First-principles data

Task: estimate the DFT-HSE06 result for Mg$_{8}$N$_{6}$Zn (P6$_{3}$/mcm, no. 193).
Answer: computed minimum vertical gap between the valence and conduction bands 2.20 eV, density ρ 3.08 g cm⁻³ and E$_{hull}$ (compound itself excluded from the hull) 53 meV/atom